Calculated properties

fcc Al; optB88-vdW; density of states within about 0.4 eV of the Fermi level 0.412 states/eV per atom; shear modulus (Hill average) 19.26 GPa; Young's modulus (Hill average) 52.88 GPa; elastic constant C11 91.62 GPa; elastic constant C12 58.27 GPa; elastic constant C44 21.20 GPa; vs expt.: shear modulus 25 GPa, Young's modulus 70 GPa (bulk), C11 108.2 GPa (fcc, single crystal, 298 K), C12 61 GPa (single crystal, 300 K), C44 28.5 GPa (cubic, single crystal, 298 K)
Al₃InSb₃N (No. 160); TPSS; density of states within about 0.4 eV of the Fermi level 0.331 states/eV per atom; energy of mixing from In4Sb3N and Al4Sb3N in the P-43m structure -12.50 meV/atom